Calculated properties

crystal & symmetry & case & theory & result & lab value \\
\hline
B2 CuY & - & (110)-oriented surface, 7.3 Å thick film & GGA-PBE & surface energy σ 1.10 J m-2 & - \\
hexagonal WO3 & P6/mmm & (11-20) surface, 4.9 Å film & HSEsol & E_vac − EF 6.21 eV & WO3 (P21/c): work function = 6.8 eV (photoemission spectroscopy) \\
In2PSb & P3m1 & (11-20) surface, 8.7 Å film & GGA-PBEsol & IP 4.97 eV & - \\
rock-salt HfN & Fm-3m & (110) surface, 6.4 Å film & GGA-PBEsol & E_vac − EF 3.49 eV & HfN (Fm-3m): work function = 3.7 eV \\
trigonal GeSi4C & P3m1 & neutral Si vacancy (site 2 of 4), vs. pure elements, 24 atoms/cell & MACE-MPA-0 (machine-learned potential) & formation energy 2.13 eV & - \\
monoclinic GaIn2Sc3N6 & C2/m & - & MACE-MPA-0 (machine-learned potential) & bulk modulus B 180 GPa & - \\
LiBeBO3 & P-1 & (010) surface, 11.9 Å film & GGA-PBEsol & electron affinity (EA) 1.50 eV & - \\
tetragonal SnZnBeGeP4 & I-4 & (100)-oriented surface, 8.1 Å thick film & PET-OMAD-S (machine-learned potential) & surface energy σ 0.99 J m-2 & - \\